formula & space group & case & theory & remark & result \\
\hline
O vacancy near the interface of SiO$_{2}$ on relaxed Si$_{0.25}$Ge$_{0.75}$(001) & - & within amorphous SiO$_{2}$ at 0.3 Å from interface 1, bonded neighbors of site: 2 Si, E$_{F}$ − E$_{V}$(Si$_{0.25}$Ge$_{0.75}$) = 0, vs. molecular O$_{2}$ & DFT-r2SCAN & one site in one model; not checked against measurements & E^f (q = 0) 4.73 eV \\
BN & F-43m & Mg on B's site, charge 0, spin 1/2, about C3v symmetry, nucleus: B with 4 N at 1.55 to 1.57 Å, 2.74 Å from the atom with the most spin, mean of 3 alike & r2SCAN on HSE06 geometries & - & ¹¹B nuclear quadrupole coupling eQV_zz/h -0.11 MHz; site spin magnetisation (Voronoi-cell integration) -0.003 electrons \\
non-crystalline In–Ga–Zn oxide with [In]:[Ga]:[Zn] = 1:3:6 & - & O atom (bonded to 3 Zn; 3.10 Å from the defect) at an O vacancy (charge 0; the missing O was bonded to 1 Ga and 3 Zn; nearest metals Ga at 1.6 Å, Zn at 1.7 Å, Zn at 1.8 Å, Zn at 2.7 Å and Zn at 3.0 Å) & LAK on r2SCAN geometries & such values missed their lab check; a learned potential made the glass & ¹⁷O NMR quadrupolar coupling parameter C_Q 4.98 MHz \\
elementary step IrCl(CO)$_{3}$* → IrCl(CO)$_{2}$* + CO* on Ir(111) at an Al precoverage of 11.6 nm⁻² & - & periodic surface cell of 1.03 square nanometres & harmonic transition-state theory on r2SCAN+rVV10//rev-vdW-DF2 & the same calculation in rev-vdW-DF2 missed its lab check on clean surfaces' barriers; the search may have missed a lower arrangement of the layer; the path may rise further; only an estimate, as no saddle converged; may be too fast, as any rise to the separated fragments isn't counted; further bonds break past the saddle & log10 of the reaction probability per gas-surface collision at 300 °C -4.5 \\
bilayer of GaSe-type Ga2SSe (S-Ga-Ga-Se from the bottom) in AbbA BaaB stacking & - & stacking sequence read from the bottom up, capital letters denote anions & HSE06 on r2SCAN+rVV10 geometries & not checked against measurements & VBM relative to the vacuum level above (at 0.17 of the way from Γ to K) -6.029 eV; proportion of the valence-band-edge state localised in layer 1 from the bottom 64 %; proportion of the valence-band-edge state localised in layer 2 from the bottom 36 %; M-point conduction-band minimum (CBM) measured from the upper-surface vacuum level -3.430 eV; fraction of the CBM probability density in layer 1 from the bottom 16 %; fraction of the CBM probability density in layer 2 from the bottom 84 % \\
reaction SiH$_{3}$CH$_{3}$* → SiH$_{2}$CH$_{3}$* + H* on Si-terminated tetragonal WSi$_{2}$(112) precovered with 4.8 CH$_{3}$ per nm² & - & periodic surface cell of 1.24 square nanometres & harmonic transition-state theory on RPBE//rev-vdW-DF2 & the surface itself rearranges; the layer rearranges into a higher form than its reference, and a lower one may exist; the barrier may be too low, as DFT didn't follow the whole path; DFT didn't follow the whole path & log10 of the reverse rate constant in s⁻¹ at 300 °C, per site at unit coverages 2.8; log10(s$_{r}$) at 300 °C, with s$_{r}$ the reactive sticking coefficient without blocking by the layer -20.4 \\
oxygen vacancy near the HfO$_{2}$/GaN(0001) interface & - & 0.8 Å into the amorphous HfO2 from interface 1, the Ga face, (0001), of GaN against HfO2, total charge +2, reaction: H in the O vacancy + H on a nearby anion → the vacancy + H2 & HISS + transition-state theory with a kT/h prefactor & one path at one site in one model; may include a change elsewhere in the stack; not checked against measurements & log10 of the reverse-reaction rate per second with zero-point vibrational energy correction, 125 °C 7.8; log10 of the reverse-reaction rate per second with zero-point vibrational energy correction, 400 °C 10.1 \\
stibnite antimony sulfide & - & interstitial phosphorus atom & DD-RSH-CAM & - & d$_{min}$(P–S), q = +5 1.98 Å; d$_{min}$(P–S), q = +3 2.05 Å; d$_{min}$(P–S), q = +1 2.07 Å; d$_{min}$(P–S), q = -1 2.03 Å; d$_{min}$(P–S), q = -3 2.06 Å \\